Simulation summary

α-cristobalite SiO2(101) with 4.9 single silanols per nm², band of the Si-O stretch of OH bonded to Si (2 modes per cell) at the reacting site before the step Hf-O-H* + GaMe3 → Hf-O-GaMe2* + CH4 (earlier: HfCl4 binds at O-H and loses Cl as HCl, then H2O replaces the grafted group's Cl with OH, releasing HCl (three times)), 1.6 nm² cell / PBEsol (remark: not checked against measurements) / infrared intensity (per cell, field normal to the surface) 67 km/mol